{"compound": "CaMgZn2Al2", "space_group": "P-3m1", "method": "r2SCAN", "resistivity ρ at 300 K [micro-ohm cm]": 16.9}
{"compound": "ordered Mo₃Ge₀.₅Si₀.₅", "space_group": "Pm-3, cubic", "method": "PBEsol", "resistivity ρ at 300 K [micro-ohm cm]": 13.9}
{"compound": "Ir₂Cu", "space_group": "I4/mmm, tetragonal", "method": "r2SCAN", "resistivity ρ at 300 K [micro-ohm cm]": 11.8}
{"compound": "BaLaCu4", "space_group": "P6/mmm", "system": "on the lattice of BaLaZn4", "method": "PBEsol", "resistivity ρ at 300 K [micro-ohm cm]": 48.1}
{"compound": "PdPtSi2", "space_group": "Pmc21", "method": "r2SCAN", "resistivity ρ at 300 K [micro-ohm cm]": 20.5}
{"compound": "Ba2ZrTaO6", "space_group": "P4/mmm", "method": "r2SCAN", "resistivity ρ at 300 K [micro-ohm cm]": 20.7}
{"compound": "CaAuZn₂Ge", "space_group": "I4mm, tetragonal", "method": "r2SCAN", "resistivity ρ at 300 K [micro-ohm cm]": 12.9}
{"compound": "ordered Hf₀.₅Ti₀.₂₅Zr₀.₂₅N", "space_group": "P2/m, monoclinic", "system": "in the Hf₂TiNbN₄ lattice", "method": "PBEsol", "resistivity ρ at 300 K [micro-ohm cm]": 13.9}
{"compound": "Zr₃Nb₃Ir₂", "space_group": "R32, rhombohedral", "method": "PBEsol", "resistivity ρ at 300 K [micro-ohm cm]": 34.0}
{"compound": "Zr₂PdAuCu₂In₂", "space_group": "P-4m2, tetragonal", "method": "r2SCAN", "resistivity ρ at 300 K [micro-ohm cm]": 20.9}
{"compound": "ScZr3", "space_group": "P-6m2", "method": "r2SCAN", "resistivity ρ at 300 K [micro-ohm cm]": 79.5}
{"compound": "Ti₂ZrMoN₄", "space_group": "P-6m2, hexagonal", "method": "PBEsol", "remark": "doubtful", "resistivity ρ at 300 K [micro-ohm cm]": 103.2}
{"compound": "Zr₂PdSi₂", "space_group": "Immm, orthorhombic", "method": "PBEsol", "resistivity ρ at 300 K [micro-ohm cm]": 21.5}
{"compound": "AlSc₄Zr", "space_group": "P4/mmm, tetragonal", "method": "PBEsol", "resistivity ρ at 300 K [micro-ohm cm]": 68.7}
{"compound": "LiRh₂Ge", "space_group": "Fm-3m, cubic", "system": "in the LiCu₂Ge lattice", "method": "PBEsol", "resistivity ρ at 300 K [micro-ohm cm]": 3.2}
{"compound": "BaAgSiGe₂", "space_group": "I4mm, tetragonal", "method": "r2SCAN", "resistivity ρ at 300 K [micro-ohm cm]": 20.1}
{"compound": "Au₂In₃Sn", "space_group": "P-4m2, tetragonal", "method": "PBEsol", "resistivity ρ at 300 K [micro-ohm cm]": 12.4}
{"compound": "Hf₄GaSnN₂", "space_group": "P-6m2, hexagonal", "method": "PBEsol", "resistivity ρ at 300 K [micro-ohm cm]": 21.7}
{"compound": "La₂PSe", "space_group": "P4/mmm, tetragonal", "system": "in the La₂AsSe lattice", "method": "r2SCAN", "resistivity ρ at 300 K [micro-ohm cm]": 21.7}
{"compound": "WNi₂Al", "space_group": "P4/mmm, tetragonal", "method": "PBEsol", "resistivity ρ at 300 K [micro-ohm cm]": 17.8}
{"compound": "TaCuPtPd", "space_group": "I-4m2, tetragonal", "method": "PBEsol", "resistivity ρ at 300 K [micro-ohm cm]": 55.8}
{"compound": "W7Ru", "space_group": "C2/m", "method": "r2SCAN", "resistivity ρ at 300 K [micro-ohm cm]": 25.7}
{"compound": "Pd5AuCu2", "space_group": "I4/mmm", "method": "r2SCAN", "remark": "doubtful", "resistivity ρ at 300 K [micro-ohm cm]": 7.2}
{"compound": "Mg₆Ag₂Pd", "space_group": "P-3m1, trigonal", "system": "in the Mg₆Rh₂Pd lattice", "method": "PBEsol", "resistivity ρ at 300 K [micro-ohm cm]": 4.1}